DFT results

Q: What does MACE-MPA-0 (machine-learned potential) give for a Sc-for-As substitution (ScAs) in Ag3AsO4 in P-43n, No. 218 (sublattice concentration 1/4)?
A: The substitutional energy is -2.9 eV.

Task: estimate the r2SCAN meta-GGA result for an As-for-Sn substitution (AsSn) in SnAuNiSb in P3m1, No. 156 (sublattice concentration 1/9).
Answer: lattice parameter a 4.126 angstrom, c-axis lattice parameter 5.363 angstrom, average distance from the dopant site to its 6 nearest neighbors 2.692 angstrom and ΔV_atom/V_atom -0.500 %

Q: What does HSE06 hybrid DFT give for a neutral missing Al atom (VAl) (11-fold site) in Al4Ir3 in R-3m, No. 166 (supercell of 28 atoms)?
A: The density of states within about 0.4 eV of the Fermi energy is 0.323 states/eV per atom.

Q: What does r2SCAN meta-GGA give for the (100) facet of In2Te in C2/m, No. 12 (d_slab = 12.9 Å)?
A: The density of states within about 0.2 eV of the Fermi energy is 0.304 states/eV per atom.

Task: estimate the PET-OMat-S (machine-learned potential) result for PtZr2Ge in P2_1/m, No. 11.
Answer: average volume per atom 20 A^3/atom

Task: estimate the HSE06 hybrid DFT result for the (100) facet of ordered Mg0.5Zn0.5O in Pmma, No. 51 (d_slab = 19.1 Å).
Answer: average distance from each atom to its closest neighbor 2.103 angstrom, separation of the film's two opposite outermost atomic planes 17.02 angstrom and min. internuclear distance 2.064 angstrom

Q: What does r2SCAN meta-GGA give for Mo2AsP2 in Cm?
A: The mean bond length at the P site for 4-fold coordination is 2.397 angstrom and the mean bond length at the As site for 4-fold coordination is 2.477 angstrom.

Task: estimate the r2SCAN+D3(BJ) result for an As-for-Se substitution (AsSe) in Zn2Ba2O2SeTe in P3m1, No. 156 (sublattice concentration 1/4).
Answer: substitutional energy 2.4 eV